Simulation summary

Q: What does DFT-r2SCAN give for ferroelectric LiNbO3 [R3c]?
A: The energy difference ΔE with respect to the P4mm phase is -88.13 meV atom⁻¹.